Simulation summary

## amorphous Ga-Zn oxide (Ga:Zn = 1:5), Zn atom (bonded to 4 O at 1.94 to 2.06 Å) (the higher in coupling of 2 such), defect-free, quenched sample 4
r2SCAN with semicore states results
remark: such values missed their lab check; a learned potential made the glass; the sign means little, as η is near 1
⁶⁷Zn C_Q: 17.2 MHz